Calculated properties

compound & symmetry & case & method & remark & result \\
\hline
Al2In13Ga9Se24 & P3 & far pair & r²SCAN+D3(BJ) & - & interaction energy of the pair (negative for attraction) -0.089 eV \\
W4Ag & I4/m & Pd substituting for Ag, 1 in 5 & PBEsol & - & density of states within about 0.4 eV of the Fermi level 0.803 states/eV per atom \\
TiHfTaSe6 & P3m1, no. 156 & neutral vacancy on the selenium sublattice (V_Se) (site 4 of 6), 36-atom simulation cell, with respect to the elemental phases & r²SCAN+D3(BJ) & - & defect formation energy 2.60 eV \\
V2Ti2O7(010) & P-1, no. 2 & thickness t = 15.0 Å & HSE06 & doubtful: the cells may be in different spin or electronic states, so their differences needn't come from the stated change & largest spin moment on one atom 1.602 μB \\
NaGdS2 & R-3m & neutral Na interstitial, 28-atom cell & PBEsol & doubtful & net spin moment of the cell 48.71 μB; largest spin moment on one atom 6.727 μB \\
ordered Cd0.25Zn0.75S0.625Se0.375 & P3m1, no. 156 & - & HSE06 & - & theoretical widest gap near the Fermi level 1.841 eV; theoretical gap between filled and empty levels 1.841 eV \\
orthorhombic In2W3O12 & - & - & HISS & - & theoretical smallest direct gap 7.139 eV \\
Ge7SSe2Te4 & Cm, no. 8 & neutral vacancy on the germanium sublattice (V_Ge) (site 4 of 7), 42-atom host supercell & DD-RSH-CAM+SOC & - & theoretical widest gap near the Fermi level 0.396 eV; theoretical gap between filled and empty levels 0.000 eV \\